formula  symmetry  method  result
Cd3TeS2  #43  hybrid DFT (HSE06)  valence band complexity factor Nv*K* from HSE06 0.9; minimum effective mass of holes over all directions at the HSE06 level 0.61 m0; largest eigenvalue of the HSE06 hole effective mass tensor 1.66 m0; minimum same-k energy spacing between the topmost valence band and the next near the valence band maximum in HSE06 0.04 eV; assured Nv*K* for holes (HSE06) 0.9; assured m*_DOS,h (HSE06) 0.77 m0
Sr2Cd2SbAsF2  #99  hybrid DFT (HSE06)  valence band complexity factor Nv*K* from HSE06 3.9; minimum effective mass of holes over all directions at the HSE06 level 0.30 m0; minimum same-k energy spacing between the topmost valence band and the next near the valence band maximum in HSE06 0.28 eV; assured Nv*K* for holes (HSE06) 3.4; assured m*_DOS,h (HSE06) 0.98 m0